* the reaction MoOI2* → MoI2* + O* on Mo(321): r²SCAN+rVV10//rev-vdW-DF2 (remark: this method puts whole depositions too far uphill; a bond is so stretched that an adsorbate may be little more than its pieces) reaction energy E_rxn, non-interacting separate adsorbates -0.32 eV
* a-SiO2 surface terminated by 4.1 Si-CH3 nm⁻², reaction BuSH → SBu* + H* (by S-H scission, opening one of the surface's Si-O bonds; BuSH = butanethiol), 1.45 nm² periodic slab model: ωB97M-V//r²SCAN+rVV10 (remark: not checked against measurements; may include the release of crowding strain; one patch of a glass that a learned potential made; the slab may have a lower form) ΔE_rxn (separated reactants → adsorbed products) -0.26 eV
* reaction RuO(cod)* → Ru(cod)* + O* on Ru(0001), cod: 1,5-cyclooctadiene: rev-vdW-DF2 (remark: this method puts whole depositions too far uphill) reaction energy E_rxn, non-interacting separate adsorbates -0.16 eV